Simulation summary

the gas-phase dissociative ionization e⁻ + RuF3 → RuF2⁺ + F + 2 e⁻ by PBE0-D3(BJ)//ωB97X-D3(BJ) (remark: not checked against measurements) → thermodynamic threshold energy at 0 K 13.48 eV
gaseous Cu(hfac)(vtms)⁺, doublet, cation of: (hexafluoroacetylacetonato)(vinyltrimethylsilane)copper by ωB97X-D3(BJ) → zero-point energy correction 6.096 eV
monoclinic InGaZnO4 (No. 10), aluminum–vacancy complex (AlGa–VO), ordered cation arrangement, O site bonded to 1 Ga and 3 In at 2.15 Å on average, net magnetization 0 μB (q = +2), 1 μB (q = +1) by HSE (remark: one charge is never the lowest (negative U); the pair isn't bound at some charges) → trap level Et − Ev (+/2+) 2.88 eV, trap depth Ec − Et (+/2+) 0.14 eV
N on O's site in amorphous In-Ga-Zn oxide (In:Ga:Zn = 2:1:2), mean over sites, Fermi level at the conduction band minimum, against ½N2 and ½O2 by HSE (remark: a learned potential made the glass; not checked against measurements, and a related check on crystals missed; a single hole may be bound too weakly) → E_form, charge state 0 4.73 eV